DFT results

Crystal	Symmetry	System	Functional	Remark	Result
ordered In0.5Al0.5O	#166	P interstitial (P_i)	DFT (r2SCAN)	may include the filling of a band, for that concentration alone	binding energy of an extra phosphorus atom to the host lattice -4.51 eV
Mg4NiO4(OH)2	#164	-	r²SCAN+U+rVV10	-	formation energy from the elements -2.32 eV per atom